Task: estimate the HSE06+D3(BJ) result for Sb₂S₂Se (space group R3m).
Answer: volume per atom 23.7 A^3/atom